Calculated properties

Q: What does r²SCAN give for one impact of a neutral 15 eV Ar atom on (100)-oriented Si slab with a 2×1 reconstruction and every dimer atom singly terminated by F (incident along the normal, aimed at a point 0.1 Å from the highest atom, which is F, on a line that passes 0.11 Å from F 1.5 Å above the top and 0.60 Å from Si at the top, slab at 0 K) (remark: not checked against measurements; one trajectory, not a mean)?
A: The permanent energy change of the relaxed substrate and any sputtered or scattered species at rest, referenced to the unbombarded substrate and free projectile is 3.79 eV.